DFT results

Formula	Space group	Case	Theory	Remark	Result
baddeleyite-type HfO₂	-	Hf-site Lu neighboring O-site C, charge +2, spin 1/2, on the O site with 3 Hf at a mean 2.08 Å, about C1 symmetry, nucleus: Hf with 7 O at 2.08 to 2.20 Å, 2.91 Å from the atom with the most spin	r2SCAN on HSE06 geometries	-	net spin on the atom (in its Voronoi cell) 0.011 electrons
4H-SiC	P6₃mc	F interstitial defect neighboring C-site Cl, 4H polytype, charge +1, spin 1/2, on the hexagonal site of C, about C1 symmetry, nucleus: C with 4 Si at 1.86 to 1.90 Å, 4.38 Å from the atom with the most spin	r2SCAN on HSE06 geometries	-	net spin on the atom (in its Voronoi cell) 0.013 electrons
HfZrO₄	Pc	Zr-site Y neighboring Zr-site Y, polar orthorhombic phase, Hf and Zr in alternate (001) planes, charge -1, spin 1/2, about C1 symmetry, nucleus: Hf with 7 O at 2.05 to 2.21 Å, 2.17 Å from the atom with the most spin	HSE06 hybrid DFT	this charge is never the stable one	net spin on the atom (in its Voronoi cell) -0.016 electrons; net s spin on the atom (in its PAW sphere) -0.001 electrons; net p spin on the atom (in its PAW sphere) -0.001 electrons; net d spin on the atom (in its PAW sphere) -0.016 electrons